| crystal | case | method | bond angle O-H-Sc [degrees] | distance H···O (to the nearest acceptor that the O-H faces) [Å] | distance O···O (to the nearest acceptor that the O-H faces) [Å] | angle O-H···O (to the nearest acceptor that the O-H faces) [degrees] |
|---|---|---|---|---|---|---|
| monoclinic ZrO₂ | defect pair of a substitutional Sc impurity at the Zr site and H in an interstitial position, charge 0, C1 symmetry, atom: the defect's H, with 1 O and 1 Sc as neighbours | r²SCAN | 73 | 1.84 | 2.62 | 134 |